Computed values

Task: estimate the r²SCAN result for Ga₅AgS₈ in #111.
Answer: modulus of rigidity (G) 23 GPa and Young's modulus 59 GPa

Q: What does r²SCAN+rVV10 give for HfTe₂O₆ in #14?
A: The modulus of rigidity (G) is 43 GPa and the Young's modulus is 107 GPa.

Q: What does r²SCAN give for Ag2Be6GaAlO10 in P-3m1?
A: The modulus of rigidity (G) is 93 GPa and the Young's modulus is 241 GPa.

Q: What does PBEsol give for AlCaSrSi₂ in #62?
A: The modulus of rigidity (G) is 46 GPa and the Young's modulus is 110 GPa.

Q: What does r²SCAN+rVV10 give for 2H-WS2 in P63/mmc?
A: The modulus of rigidity (G) is 43 GPa and the Young's modulus is 105 GPa.
In the lab, WS2 (P63/mmc) shows a Young's modulus of 302.4 GPa (monolayer).

Task: estimate the r²SCAN+rVV10 result for BaAs₂O₆ in #5.
Answer: modulus of rigidity (G) 32 GPa and Young's modulus 82 GPa

Task: estimate the r²SCAN result for Al₂ReMoSi₂ in #99.
Answer: modulus of rigidity (G) 138 GPa and Young's modulus 338 GPa

Task: estimate the r²SCAN+rVV10 result for Sr₂SiS₄ in #70.
Answer: modulus of rigidity (G) 12.7 GPa and Young's modulus 35 GPa